First-principles data

When Rh(chd)* + O* → Rh* + cyclo[CH(O)CHCH2CH2CHCH]* on Rh(100) (chd: 1,3-cyclohexadiene) is calculated with harmonic transition-state theory on r2SCAN+rVV10//rev-vdW-DF2 (remark: the same calculation in rev-vdW-DF2 missed its lab check on barriers; the saddle is only one stage's, and another may be higher; a lower path, on which other bonds change too, may exist; the barrier may be too low, as DFT didn't follow the whole path; the barrier may be far too high, as the path may not begin at the reactant's lowest pose; DFT didn't follow the whole path), the lg(k_f/s⁻¹) at 200 °C, site-normalised, unit coverages is -7.6, the lg(k_f/s⁻¹) at 300 °C, site-normalised, unit coverages is -4.1, the lg(k_f/s⁻¹) at 400 °C, site-normalised, unit coverages is -1.7 and the base-10 logarithm of the per-site reverse rate constant in s⁻¹ at 300 °C and unit coverages is 2.6.
When the reaction Mo(CH2CHCH2)Cp(CO)2* → Mo(CH2CHCH2)(CO)2* + (Cp)* on Mo(321) precovered with 10.8 H per nm² (simulation cell of 1.67 nm² in the surface plane) is calculated with harmonic transition-state theory on rev-vdW-DF2 (remark: this method missed its lab check on clean surfaces' barriers; an adsorbate's ring lies on the surface, and has nearly left its metal; the barrier may be too high, as the path starts above the reactants' lowest state; may be too fast, as any rise to the separated fragments isn't counted), the base-10 logarithm of the forward reaction rate constant in s⁻¹ at 200 °C is 8.5, the base-10 logarithm of the forward reaction rate constant in s⁻¹ at 300 °C is 9.4 and the base-10 logarithm of the forward reaction rate constant in s⁻¹ at 400 °C is 10.1.
When the reaction HCOOH* → CHOH* + O* on Ru(10-15) precovered with 8.9 CO per nm² (1.35 nm² cell) is calculated with harmonic transition-state theory on RPBE//rev-vdW-DF2 (remark: the layer rearranges into a higher form than its reference, and a lower one may exist; the barrier may be too high, as the path starts above the reactants' lowest state; the search may have missed a lower arrangement of the layer; the reactant is unbound in this method, so this means little), the base-10 logarithm of the forward reaction rate constant in s⁻¹ at 200 °C is -5.9, the base-10 logarithm of the forward reaction rate constant in s⁻¹ at 300 °C is -2.7 and the base-10 logarithm of the forward reaction rate constant in s⁻¹ at 400 °C is -0.5.
When the elementary step AlH(CH2CHCH2)* + * → Al(CH2CHCH2)* + H* on Ni2Al3(10-11) with Al termination is calculated with harmonic transition-state theory on r2SCAN+rVV10//rev-vdW-DF2 (remark: the same calculation in rev-vdW-DF2 missed its lab check on barriers), the base-10 logarithm of the forward reaction rate constant in s⁻¹ at 200 °C is 9.3, the base-10 logarithm of the forward reaction rate constant in s⁻¹ at 300 °C is 10.0, the base-10 logarithm of the forward reaction rate constant in s⁻¹ at 400 °C is 10.5 and the base-10 logarithm of the per-site reverse rate constant in s⁻¹ at 300 °C and unit coverages is 11.3.
When the reaction AlCl2I* → AlCl2* + I* on Al-terminated D023-ZrAl3(110) is calculated with harmonic transition-state theory on RPBE//rev-vdW-DF2 (remark: the saddle is mainly another motion than the bond's breaking), the base-10 logarithm of the forward reaction rate constant in s⁻¹ at 200 °C is 12.3, the base-10 logarithm of the forward reaction rate constant in s⁻¹ at 300 °C is 12.3, the base-10 logarithm of the forward reaction rate constant in s⁻¹ at 400 °C is 12.3, the base-10 logarithm of the per-site reverse rate constant in s⁻¹ at 300 °C and unit coverages is 9.6 and the log10 of the fraction of gas-phase collisions with the surface that lead to reaction at 300 °C is 0.0.
When SiH3Cl(ads) → SiH2Cl(ads) + H(ads) on MoSi2(112) (tetragonal, Si termination, I precoverage 5.6 nm⁻²) (simulation cell of 1.24 nm² in the surface plane) is calculated with harmonic transition-state theory on r2SCAN+rVV10//rev-vdW-DF2 (remark: the same calculation in rev-vdW-DF2 missed its lab check on clean surfaces' barriers; the surface itself rearranges; the layer rearranges into a higher form than its reference, and a lower one may exist; the search may have missed a lower arrangement of the layer), the base-10 logarithm of the forward reaction rate constant in s⁻¹ at 200 °C is -0.4, the base-10 logarithm of the forward reaction rate constant in s⁻¹ at 300 °C is 1.7, the base-10 logarithm of the forward reaction rate constant in s⁻¹ at 400 °C is 3.1 and the base-10 logarithm of the reaction probability per incident gas molecule at 300 °C, if not blocked by the layer is -11.5.
When the decomposition of chemisorbed or physisorbed CHC to surface-bound C2 and H on Al/Ru-terminated RuAl(110) is calculated with harmonic transition-state theory on r2SCAN+rVV10//rev-vdW-DF2 (remark: the same calculation in rev-vdW-DF2 missed its lab check on barriers; the slab's lower magnetic state isn't used), the base-10 logarithm of the forward reaction rate constant in s⁻¹ at 200 °C is 2.0, the base-10 logarithm of the forward reaction rate constant in s⁻¹ at 300 °C is 4.0, the base-10 logarithm of the forward reaction rate constant in s⁻¹ at 400 °C is 5.5 and the base-10 logarithm of the per-site reverse rate constant in s⁻¹ at 300 °C and unit coverages is 4.9.
We ran harmonic transition-state theory on r2SCAN+rVV10//rev-vdW-DF2 on the reaction AlH3(N(CH3)3)* → AlH2(N(CH3)3)* + H* on Al/Ni-terminated NiAl(110) precovered with 2.4 dmap per nm² (1.64 nm² cell, dmap: 1-dimethylamino-2-propoxide) (remark: the same calculation in rev-vdW-DF2 missed its lab check on clean surfaces' barriers; the layer has a lower arrangement that the search missed; may be too fast, as any rise to the separated fragments isn't counted) and found that its base-10 logarithm of the forward reaction rate constant in s⁻¹ at 200 °C is 12.3, its base-10 logarithm of the forward reaction rate constant in s⁻¹ at 300 °C is 12.5 and its base-10 logarithm of the forward reaction rate constant in s⁻¹ at 400 °C is 12.6.
When the reaction CHCCHCC* → CHCCHC* + C* on Ir(100) is calculated with harmonic transition-state theory on optB88-vdW//rev-vdW-DF2 (remark: the same calculation in rev-vdW-DF2 missed its lab check on barriers), the base-10 logarithm of the forward reaction rate constant in s⁻¹ at 200 °C is 0.1, the base-10 logarithm of the forward reaction rate constant in s⁻¹ at 300 °C is 2.4, the base-10 logarithm of the forward reaction rate constant in s⁻¹ at 400 °C is 4.1 and the base-10 logarithm of the per-site reverse rate constant in s⁻¹ at 300 °C and unit coverages is -3.1.
We ran harmonic transition-state theory on optB88-vdW//rev-vdW-DF2 on the elementary step SiHF2* + * → SiF2* + H* on Mo5Si3(110) with Si termination (remark: the same calculation in rev-vdW-DF2 missed its lab check on barriers) and found that its base-10 logarithm of the forward reaction rate constant in s⁻¹ at 200 °C is 5.3, its base-10 logarithm of the forward reaction rate constant in s⁻¹ at 300 °C is 6.7, its base-10 logarithm of the forward reaction rate constant in s⁻¹ at 400 °C is 7.7 and its base-10 logarithm of the per-site reverse rate constant in s⁻¹ at 300 °C and unit coverages is 5.8.
We ran harmonic transition-state theory on r2SCAN+rVV10//rev-vdW-DF2 on SiIN(C(CH3)(NCH3))(CH3)* → SiN(C(CH3)(NCH3))(CH3)* + I* on the Co/Si-terminated CoSi2(110) surface (remark: the same calculation in rev-vdW-DF2 missed its lab check on barriers; the barrier may be too low, as DFT didn't follow the whole path) and found that its base-10 logarithm of the forward reaction rate constant in s⁻¹ at 200 °C is 9.2, its base-10 logarithm of the forward reaction rate constant in s⁻¹ at 300 °C is 9.7, its base-10 logarithm of the forward reaction rate constant in s⁻¹ at 400 °C is 10.1 and its base-10 logarithm of the per-site reverse rate constant in s⁻¹ at 300 °C and unit coverages is 0.5.
We ran harmonic transition-state theory on r2SCAN+rVV10//rev-vdW-DF2 on the reaction AlH3(N(CH3)3)* → AlH2(N(CH3)3)* + H* on Al-terminated θ-CuAl2(001) precovered with 2.2 hfac per nm² (1.83 nm² cell, hfac: hexafluoroacetylacetonate) (remark: the same calculation in rev-vdW-DF2 missed its lab check on clean surfaces' barriers; the surface itself rearranges; the layer rearranges into a lower form than its reference; the layer has a lower arrangement that the search missed; counts from the reactant's rearranged layer; the top may be too high, as its layer is in a higher form than the reactant's; the search may have missed a lower arrangement of the layer; may be too fast, as any rise to the separated fragments isn't counted) and found that its base-10 logarithm of the forward reaction rate constant in s⁻¹ at 200 °C is 8.3, its base-10 logarithm of the forward reaction rate constant in s⁻¹ at 300 °C is 9.3 and its base-10 logarithm of the forward reaction rate constant in s⁻¹ at 400 °C is 10.1.